We ran PBE0 on Cd₄Hg₂SeSTe₄ [C2] and found that its calculated bandgap is 1.50 eV.